Calculated properties

The reaction O(surface) + 1/2 S2(g) → S(surface) + 1/2 O2(g) on initially bare tetragonal SrTiO3(001), SrO-ended, after replacing 14.9 O per nm² by S (in-plane supercell area: 1.21 nm2) was studied in r2SCAN+rVV10 (remark: not checked against measurements; a rebuilt layer, which a real surface needn't reach; the slab may be too thin), where its ΔEr averaged over coverage from 0 to this value equals 2.03 eV.

Within r2SCAN+rVV10, the reaction H(surface) + 1/2 Br2(g) → Br(surface) + 1/2 H2(g) on (2×1)-reconstructed Ge(100) with one H on every dimer atom after H→Br exchange of 0.8 per nm² (in-plane supercell area: 1.28 nm2) (remark: this method missed its lab check on metals) is found to have a ΔEr averaged over coverage from 0 to this value of -1.42 eV.

The reaction Cl(g) → Cl(surface) on Cl-covered diamond(100) at 15.8 Cl atoms/nm², starting from the clean (2×1) symmetric-dimer surface (in-plane supercell area: 1.01 nm2) was studied in RPBE//r2SCAN+rVV10 (remark: r2SCAN+rVV10 missed its lab check on metals; a rebuilt layer, which a real surface needn't reach; r2SCAN+rVV10's magnetism here may be an artefact), where its ΔEr averaged over coverage from 0 to this value equals -1.92 eV.

Within RPBE//r2SCAN+rVV10, the reaction 1/2 H2(g) → H(surface) on initially bare 4H-SiC(11-20) after adsorption of 29.8 H per nm² (in-plane supercell area: 1.07 nm2) (remark: r2SCAN+rVV10 missed its lab check on metals; a rebuilt layer, which a real surface needn't reach) is found to have a ΔEr averaged over coverage from 0 to this value of -0.54 eV and a mean energy change of the reaction on going from 22.4 nm⁻² to this coverage of -0.15 eV.

Within RPBE//r2SCAN+rVV10, the reaction S(g) → S(surface) on Rh(100) + 10.5 S/nm² (adsorbed on the bare surface) (in-plane supercell area: 1.15 nm2) (remark: r2SCAN+rVV10 missed its lab check; a rebuilt layer, which a real surface needn't reach; r2SCAN+rVV10's magnetism here may be an artefact) is found to have a ΔEr averaged over coverage from 0 to this value of -4.42 eV.

Within r2SCAN+rVV10, the reaction N(surface) + 3/2 F2(g) → 3 F(surface) + 1/2 N2(g) on ZrN(100), initially unterminated, after 9.5 N/nm² were exchanged for 3 F each (in-plane supercell area: 0.84 nm2) (remark: not checked against measurements; a rebuilt layer, which a real surface needn't reach; its electronic state is in doubt) is found to have a ΔEr averaged over coverage from 0 to this value of -11.49 eV.

The reaction O(surface) + H2S(g) → S(surface) + H2O(g) on initially bare rutile SnO2(110), after replacing 0.8 O per nm² by S (in-plane supercell area: 1.29 nm2) was studied in HSE06//r2SCAN+rVV10 (remark: not checked against measurements; sensitive to the slab's thickness), where its ΔEr averaged over coverage from 0 to this value equals -0.76 eV.

The reaction 1/2 Cl2(g) → Cl(surface) on initially bare GaN(10-10), after adsorbing 8.1 Cl per nm² (0.99 nm² cell) was studied in r2SCAN+rVV10 (remark: not checked against measurements; a rebuilt layer, which a real surface needn't reach), where its ΔEr averaged over coverage from 0 to this value equals -1.68 eV and its mean energy change of the reaction on going from 6.1 nm⁻² to this coverage equals -1.82 eV.

Within HSE06//r2SCAN+rVV10, the reaction OH(surface) + 1/2 Br2(g) → Br(surface) + 1/2 O2(g) + 1/2 H2(g) on hydroxylated bixbyite Y2O3(111), with 3.1 bridging OH per nm², after replacing 2.1 OH per nm² by Br (1.94 nm² cell) (remark: not checked against measurements) is found to have a ΔEr averaged over coverage from 0 to this value of 1.07 eV.

The reaction N(surface) + 3/2 F2(g) → 3 F(surface) + 1/2 N2(g) on initially bare cubic TaN(100), after replacing 7.8 N per nm² by 3 F each (0.77 nm² cell) was studied in RPBE//r2SCAN+rVV10 (remark: not checked against measurements; a rebuilt layer, which a real surface needn't reach; r2SCAN+rVV10's magnetism here may be an artefact; the slab may be too thin; the starting surface has a lower form), where its ΔEr averaged over coverage from 0 to this value equals -10.78 eV.

The reaction HF(g) → F(surface) + 1/2 H2(g) on slab of W(110) with preadsorbed O (0.50 ML, 2×1 pattern, threefold hollow positions) and 7.1 F atoms subsequently adsorbed per nm² (in-plane supercell area: 1.13 nm2) was studied in RPBE//r2SCAN+rVV10 (remark: r2SCAN+rVV10 missed its lab check; a rebuilt layer, which a real surface needn't reach), where its ΔEr averaged over coverage from 0 to this value equals -0.50 eV.

Within RPBE//r2SCAN+rVV10, the reaction O(surface) + H2S(g) → S(surface) + H2O(g) on initially bare α-quartz SiO2(0001), closed by siloxane bridges, after replacing 0.7 O per nm² by S (in-plane supercell area: 1.44 nm2) (remark: not checked against measurements) is found to have a ΔEr averaged over coverage from 0 to this value of 1.64 eV.

Within (RPA+rSE)@PBEsol//r2SCAN+rVV10, the reaction O(surface) + H2S(g) → S(surface) + H2O(g) on initially bare α-MoO3(010), after replacing 0.8 O per nm² by S (in-plane supercell area: 1.29 nm2) (remark: not checked against measurements; rSE may overbind here; the slab may be too thin) is found to have a ΔEr averaged over coverage from 0 to this value of -0.01 eV.

Within RPBE//r2SCAN+rVV10, the reaction 1/2 F2(g) → F(surface) on Ir(100) + 13.6 F/nm² (adsorbed on the bare surface) (in-plane supercell area: 1.18 nm2) (remark: r2SCAN+rVV10 missed its lab check) is found to have a ΔEr averaged over coverage from 0 to this value of -2.18 eV and a mean energy change of the reaction on going from 10.2 nm⁻² to this coverage of -2.17 eV.

The reaction Cl(g) → Cl(surface) on initially bare Si0.5Ge0.5(100)-p(2×2) with buckled dimers after adsorption of 4.9 Cl per nm² (in-plane supercell area: 1.23 nm2) was studied in HSE06//r2SCAN+rVV10 (remark: r2SCAN+rVV10 missed its lab check on metals; one random arrangement of the alloy), where its ΔEr averaged over coverage from 0 to this value equals -3.66 eV.

The reaction HF(g) → HF(surface, split or whole) on initially bare rutile GeO2(110), after adsorbing 3.7 HF per nm² (1.07 nm² cell) was studied in HSE06//r2SCAN+rVV10 (remark: not checked against measurements; sensitive to the slab's thickness), where its ΔEr averaged over coverage from 0 to this value equals -1.46 eV and its mean energy change of the reaction on going from 2.8 nm⁻² to this coverage equals -1.09 eV.

Within rev-vdW-DF2//r2SCAN+rVV10, the reaction HCl(g) → HCl(surface, split or whole) on surface formed by adsorbing HCl on bare Cu2O(111) at an areal density of 2.4 nm⁻² (in-plane supercell area: 1.24 nm2) (remark: not checked against measurements; a rebuilt layer, which a real surface needn't reach) is found to have a ΔEr averaged over coverage from 0 to this value of -1.84 eV and a mean energy change of the reaction on going from 0.8 nm⁻² to this coverage of -1.70 eV.

Within r2SCAN+rVV10, the reaction 1/2 H2(g) → H(surface) on Mo(100) + 7.6 H/nm² (adsorbed on the bare surface) (in-plane supercell area: 0.79 nm2) (remark: this method missed its lab check; r2SCAN+rVV10's magnetism here may be an artefact) is found to have a ΔEr averaged over coverage from 0 to this value of -0.72 eV and a mean energy change of the reaction on going from 5.1 nm⁻² to this coverage of -0.67 eV.

The reaction O(surface) + 2 HBr(g) → 2 Br(surface) + H2O(g) on surface obtained from bare a-Al2O3 by exchanging 5.4 O per nm² for 2 Br apiece (in-plane supercell area: 1.11 nm2) was studied in r2SCAN+rVV10 (remark: not checked against measurements; a rebuilt layer, which a real surface needn't reach; one patch of a glass that a learned potential made; the slab may be too thin), where its ΔEr averaged over coverage from 0 to this value equals -0.71 eV and its mean energy change of the reaction on going from 2.7 nm⁻² to this coverage equals 0.04 eV.

Within rev-vdW-DF2//r2SCAN+rVV10, the reaction Br(g) → Br(surface) on initially bare Ru(10-10), after adsorbing 13.1 Br per nm² (0.92 nm² cell) (remark: r2SCAN+rVV10 missed its lab check; a rebuilt layer, which a real surface needn't reach; its electronic state is in doubt; r2SCAN+rVV10's magnetism here may be an artefact) is found to have a ΔEr averaged over coverage from 0 to this value of -2.71 eV.

Within r2SCAN+rVV10, the reaction O(surface) + H2S(g) → S(surface) + H2O(g) on initially bare MgO(100), after replacing 11.4 O per nm² by S (1.41 nm² cell) (remark: not checked against measurements; a rebuilt layer, which a real surface needn't reach; the slab may be too thin) is found to have a ΔEr averaged over coverage from 0 to this value of 0.81 eV and a mean energy change of the reaction on going from 8.5 nm⁻² to this coverage of 0.74 eV.

Within HSE06//r2SCAN+rVV10, the reaction 1/2 H2(g) → H(surface) on otherwise clean (10-10) surface of wurtzite ZnO at an adsorbed hydrogen coverage of 11.9 atoms nm⁻² (in-plane supercell area: 1.34 nm2) (remark: not checked against measurements; a rebuilt layer, which a real surface needn't reach) is found to have a ΔEr averaged over coverage from 0 to this value of -0.33 eV and a mean energy change of the reaction on going from 8.9 nm⁻² to this coverage of -0.38 eV.

Within rev-vdW-DF2//r2SCAN+rVV10, the reaction Br(g) → Br(surface) on Al(100) + 0.8 Br/nm² (adsorbed on the bare surface) (in-plane supercell area: 1.27 nm2) (remark: r2SCAN+rVV10 missed its lab check) is found to have a ΔEr averaged over coverage from 0 to this value of -2.99 eV.

The reaction 1/2 S2(g) → S(surface) on Au(100) + 5.9 S/nm² (adsorbed on the bare surface) (in-plane supercell area: 1.34 nm2) was studied in rev-vdW-DF2//r2SCAN+rVV10 (remark: r2SCAN+rVV10 missed its lab check; a rebuilt layer, which a real surface needn't reach), where its ΔEr averaged over coverage from 0 to this value equals -1.18 eV and its mean energy change of the reaction on going from 3.0 nm⁻² to this coverage equals -0.98 eV.

Within RPBE//r2SCAN+rVV10, the reaction 1/2 S2(g) → S(surface) on bare TiN(100) following sulfur adsorption, 16.8 × 10¹⁴ cm⁻² S added (in-plane supercell area: 0.71 nm2) (remark: not checked against measurements; a rebuilt layer, which a real surface needn't reach; the slab may be too thin) is found to have a ΔEr averaged over coverage from 0 to this value of -0.39 eV and a mean energy change of the reaction on going from 11.2 nm⁻² to this coverage of 0.16 eV.

The reaction HCl(g) → HCl(surface, split or whole) on amorphous HfO2 surface with an initial OH density of 6.7 nm⁻², after uptake of 1.7 HCl nm⁻² (in-plane supercell area: 1.20 nm2) was studied in r2SCAN+rVV10 (remark: not checked against measurements; a rebuilt layer, which a real surface needn't reach; one patch of a glass that a learned potential made), where its ΔEr averaged over coverage from 0 to this value equals -1.67 eV and its mean energy change of the reaction on going from 0.8 nm⁻² to this coverage equals -1.45 eV.

The reaction 1/2 F2(g) → F(surface) on initially bare Pd(111), after adsorbing 22.9 F per nm² (0.79 nm² cell) was studied in r2SCAN+rVV10 (remark: this method missed its lab check; a rebuilt layer, which a real surface needn't reach; r2SCAN+rVV10's magnetism here may be an artefact), where its ΔEr averaged over coverage from 0 to this value equals -2.15 eV and its mean energy change of the reaction on going from 15.3 nm⁻² to this coverage equals -1.98 eV.

Within HSE06//r2SCAN+rVV10, the reaction 1/2 I2(g) → I(surface) on bare InP(110) following iodine adsorption, 4.1 × 10¹⁴ cm⁻² I added (in-plane supercell area: 1.47 nm2) (remark: r2SCAN+rVV10 missed its lab check on metals; a rebuilt layer, which a real surface needn't reach) is found to have a ΔEr averaged over coverage from 0 to this value of -1.19 eV and a mean energy change of the reaction on going from 2.7 nm⁻² to this coverage of -1.21 eV.

The reaction HCl(g) → HCl(surface, split or whole) on rearranged form of hydroxylated hexagonal La2O3(0001), with OH, after adsorbing 5.0 HCl per nm² (1.20 nm² cell) was studied in RPBE//r2SCAN+rVV10 (remark: not checked against measurements; a rebuilt layer, which a real surface needn't reach), where its ΔEr averaged over coverage from 0 to this value equals -1.71 eV and its mean energy change of the reaction on going from 3.3 nm⁻² to this coverage equals -1.97 eV.

The reaction 1/2 H2(g) → H(surface) on initially bare Co(0001), after adsorbing 9.5 H per nm² (0.63 nm² cell) was studied in RPBE//r2SCAN+rVV10 (remark: r2SCAN+rVV10 missed its lab check), where its ΔEr averaged over coverage from 0 to this value equals -0.40 eV and its mean energy change of the reaction on going from 6.3 nm⁻² to this coverage equals -0.43 eV.

Within RPBE//r2SCAN+rVV10, the reaction OH(surface) + HCl(g) → Cl(surface) + H2O(g) on OH-terminated Si(111) face (OH:Si = 1:1 in the top layer) after 7.8 OH per nm² are replaced by Cl (in-plane supercell area: 1.15 nm2) (remark: r2SCAN+rVV10 missed its lab check on metals) is found to have a ΔEr averaged over coverage from 0 to this value of -0.08 eV and a mean energy change of the reaction on going from 5.2 nm⁻² to this coverage of -0.03 eV.

Within RPBE//r2SCAN+rVV10, the reaction Cl(g) → Cl(surface) on Ta(110) + 6.5 Cl/nm² (adsorbed on the bare surface) (in-plane supercell area: 0.92 nm2) (remark: r2SCAN+rVV10 missed its lab check) is found to have a ΔEr averaged over coverage from 0 to this value of -4.09 eV.